First-principles data

compound, system, method, remark, "intrinsic activation energy of the surface step, from the adsorbed reactant [eV]"
"(CH₃)₂NNH₂* → CH₃N(CH₂)NH₂* + H*, Ru(0001), 3.1 Me-amd nm⁻² precoverage", "1.59 nm² cell, Me-amd: N,N'-dimethylacetamidinate", RPBE//rev-vdW-DF2, "the reactant is unbound in this method, so this means little", 0.77